DFT results

Cs2Li2Al3Cl13 (P1)
functional: hybrid DFT (HSE06)
calculated band gap: 6.67 eV